Simulation summary

the hydrogen interstitial (H_i) in the vicinity of the SiO2–4H-SiC(1-100) interface (2.0 Å into the 4H-SiC from interface 1, bonded to 1 C + 1 Si at charge +1, bonded to 1 C at charge -1) was studied in TASK (remark: one site in one model; a metastable level in HSE06; the same calculation in HSE06 missed its lab check), where its +1/0 CTL referenced to the 4H-SiC VBM equals 1.58 eV and its 0/-1 CTL referenced to the 4H-SiC VBM equals 1.01 eV.